First-principles data

| crystal | space group | method | result |
|---|---|---|---|
| LaZnGa | P63mc | r2SCAN | shortest Zn–Ga distance 2.66 Å; shortest La–Ga distance 3.12 Å |
| BTa2 | I4/mcm | r2SCAN | nearest-neighbour spacing d(B–B) 2.43 Å; shortest Ta–B distance 2.48 Å |
| CaCuTe3V | P21/m | r²SCAN+rVV10 | shortest Cu–Te distance 2.59 Å; shortest V–Te distance 2.75 Å; shortest Ca–Te distance 3.15 Å |
| Cs2AcPu2O7 | P1 | r2SCAN | shortest Pu–O distance 1.96 Å; shortest Ac–O distance 2.62 Å; shortest Cs–O distance 3.05 Å |
| NpO10Ta3 | Fddd | r2SCAN | shortest Ta–O distance 1.84 Å; shortest Np–O distance 1.85 Å |
| La2NNiPt | P4/mmm | r2SCAN | shortest Ni–N distance 1.83 Å; shortest La–N distance 2.59 Å; shortest La–Pt distance 3.17 Å |
| AgAu6Zn5 | Cmmm | r2SCAN | shortest Au–Zn distance 2.67 Å; shortest Ag–Au distance 2.81 Å |
| C5H10N2O5 | C2/c | r²SCAN+rVV10 | shortest H–N distance 1.01 Å; shortest H–O distance 1.02 Å; shortest C–H distance 1.09 Å; shortest C–O distance 1.22 Å |
| Mg3YZn4 | P4/mmm | r2SCAN | shortest Mg–Zn distance 2.83 Å; shortest Y–Zn distance 2.97 Å |
| Ba2PF | P3m1 | r²SCAN+rVV10 | shortest Ba–F distance 2.62 Å; shortest Ba–P distance 3.07 Å |
| Ga5PdRu4 | P4/mmm | r2SCAN | shortest Ru–Ga distance 2.54 Å; shortest Pd–Ga distance 2.68 Å |
| Co3La8Ru | Cm | r2SCAN | shortest La–Co distance 2.37 Å; shortest La–Ru distance 2.47 Å |